Calculated properties

MACE-MPA-0 (machine-learned potential) run on diamond-cubic Ge, (001) facet, 5.8 Å film, hydrogen-capped finished: E_surf with the bulk solid and H2 molecules as reference states = 0.561 J/m²